DFT results

crystal	space group	case	functional	remark	⁶⁷Zn A-tensor principal value closest to zero [MHz]	principal component of A(⁶⁷Zn) with the second-largest absolute value [MHz]	⁶⁷Zn HFC tensor eigenvalue of greatest magnitude [MHz]
wurtzite GaN	P63mc	Ca on Ga's site next to Zn on Ga's site, charge -1, spin 1/2, about Cs symmetry, nucleus: Zn with 4 N at 2.00 to 2.03 Å, part of the defect, 2.03 Å from the atom with the most spin	HSE06	the isotropic part lacks core polarization	-16.7	-24.7	-25.4
zinc oxide (ZnO)	-	Zn-site Mo (Mo_Zn), charge +2, spin 1, about C3v symmetry, nucleus: Zn with 4 O at 1.92 to 2.13 Å, 3.05 Å from the atom with the most spin, mean of 3 alike	HSE06	the isotropic part lacks core polarization	9.44	9.60	10.2